r2SCAN+rVV10 predicts that initially bare α-Al2O3(1-102), after replacing 1.6 O per nm² by S (surface area of 1.22 nm² per cell) (remark: from a provisional projection) has a mean ICOHP of the intact Al–O back bonds before modification, for surface Al bonded to 1 S of the added atoms of -4.73 eV and a post-modification mean ICOHP of surviving back bonds to O at surface Al bonded to 1 added S of -4.54 eV.
r2SCAN gives Re_{Zr} in HZO (space group #4) (chemically ordered alloy) (remark: the spin is unsure) a number of unpaired spins in charge state +3 of 0.0, a number of unpaired spins in charge state +2 of 1, a number of unpaired spins in charge state +1 of 2, a number of unpaired spins in charge state 0 of 3, a number of unpaired spins in charge state -1 of 2 and a number of unpaired spins in charge state -2 of 1.